We ran HISS on Ga on the As site neighboring a H interstitial in gallium monoarsenide (total spin moment of 0 μB in the +1 charge state and 1 μB in the 0 charge state) (remark: the spin is unsure; such values missed their lab check) and found that its relaxation energy (charge +1, from the geometry of charge 0) is 0.33 eV, its Huang Rhys factor (charge +1, from the geometry of charge 0) is 24, its effective phonon energy (charge +1, along the +1/0 configuration coordinate) is 13 meV, its relaxation energy (charge 0, from the geometry of charge +1) is 0.63 eV, its Huang Rhys factor (charge 0, from the geometry of charge +1) is 30 and its effective phonon energy (charge 0, along the +1/0 configuration coordinate) is 21 meV.
When a Zn atom occupying an Al lattice site neighboring an Al-site vacancy in aluminium nitride (overall spin moment 2 μB when the defect charge is -2, 1 μB when it is -3, metastable arrangement when it is -3) is calculated with HISS (remark: the pair isn't bound at some charges; such values missed their lab check), the relaxation energy (charge -2, from the geometry of charge -3) is 0.86 eV, the Huang Rhys factor (charge -2, from the geometry of charge -3) is 12, the effective phonon energy (charge -2, along the -2/-3 configuration coordinate) is 63 meV, the relaxation energy (charge -3, from the geometry of charge -2) is 0.90 eV, the Huang Rhys factor (charge -3, from the geometry of charge -2) is 12 and the effective phonon energy (charge -3, along the -2/-3 configuration coordinate) is 68 meV.
We ran r²SCAN on Au on a lattice site neighboring Se on a lattice site in elemental silicon (total spin moment of 1 μB in the 0 charge state and 0 μB in the -1 charge state) (remark: such values missed their lab check) and found that its relaxation energy (charge 0, from the geometry of charge -1) is 0.11 eV, its Huang Rhys factor (charge 0, from the geometry of charge -1) is 7.0, its effective phonon energy (charge 0, along the 0/-1 configuration coordinate) is 16 meV, its relaxation energy (charge -1, from the geometry of charge 0) is 0.10 eV, its Huang Rhys factor (charge -1, from the geometry of charge 0) is 7.0 and its effective phonon energy (charge -1, along the 0/-1 configuration coordinate) is 15 meV.
We ran HSE on a Re atom occupying a Ti lattice site in rutile titanium(IV) oxide [P4₂/mnm] (total spin moment of 3 μB in the 0 charge state and 4 μB in the -1 charge state) (remark: the spin is unsure; depends on the cell's size; such values missed their lab check) and found that its relaxation energy (charge 0, from the geometry of charge -1) is 0.89 eV, its Huang Rhys factor (charge 0, from the geometry of charge -1) is 18, its effective phonon energy (charge 0, along the 0/-1 configuration coordinate) is 41 meV and its effective phonon energy (charge -1, along the 0/-1 configuration coordinate) is 38 meV.